Simulation summary

Q: What does DFT-LDA give for Fe2Ni3Ag [P4/mmm]?
A: The net spin moment is 1.1 Bohr magnetons per atom.